First-principles data

compound & symmetry & system & theory & result \\
\hline
trigonal Ga$_{6}$NP$_{5}$ & No. 156 & +1% biaxial strain parallel to (0001) & r2SCAN & V/N 19.0 A^3/atom \\
tetragonal Co$_{4}$MgZn$_{3}$ & No. 123 & - & optB86b-vdW & magnetic moment 0.56 μB per atom \\